Q: What does r2SCAN+rVV10 give for NaAgSiS3 (space group Cc)?
A: The calculated bandgap energy is 2.63 eV.

Task: estimate the r2SCAN+rVV10 result for Pd4PtIn2Al (space group Pbam).
Answer: E_form -0.68 eV per atom

Q: What does r2SCAN give for Li2Si2O5 (space group P2/c)?
A: The bulk modulus is 73 GPa.

Q: What does r2SCAN give for Sr5Y2Pd17 (space group Cmm2)?
A: The E_form is -0.66 eV per atom.

Task: estimate the r2SCAN result for Zr3NiBi7 (space group Pnma).
Answer: E_form -0.27 eV per atom

Q: What does r2SCAN give for the (101) surface of CaGa4 (space group I4/mmm)?
A: The work function is 3.28 eV.

Q: What does r2SCAN give for NaPt2Cu3 (space group Cmmm)?
A: The magnetic moment per atom is 0.00 μ_B/atom.

Task: estimate the r2SCAN+U result for CaMn2O4 (space group Pnma).
Answer: bulk modulus 137 GPa

Task: estimate the r2SCAN+rVV10 result for Sr5AuBi3 (space group P63/mcm).
Answer: magnetic moment per atom 0.00 μ_B/atom

Q: What does r2SCAN+rVV10 give for the (211) surface of pyrochlore Pb2Ta2O7 (space group Fd-3m)?
A: The E_surf is 0.88 J/m².

Task: estimate the r2SCAN result for the (210) surface of BaSrAlNbO6 (space group F-43m).
Answer: E_surf 1.34 J/m²

Task: estimate the r2SCAN result for Nd2O2Se (space group P-3m1) (nonmagnetic calculation) (remark: 4f levels left out).
Answer: calculated smallest direct band-gap energy E_g,dir 3.10 eV

Task: estimate the r2SCAN result for SrY2ZrN4 (space group Cmmm).
Answer: E_form -1.74 eV per atom

Task: estimate the HSE06 result for Na3As (space group P63/m).
Answer: E_form -0.42 eV per atom
As measured, Na3As (P63/mmc) has a formation enthalpy of -217.7 kJ/mol.

Q: What does HSE06 give for Hf2TiO6 (space group Pbcn)?
A: The calculated smallest direct band-gap energy E_g,dir is 5.15 eV and the calculated band-gap energy (incl. SOC) is 5.12 eV.

Q: What does r2SCAN give for TiNi (space group Imma)?
A: The E_form is -0.32 eV per atom.
In experiments on TiNi (phase not stated), the formation enthalpy is -67 kJ/mol (298 K).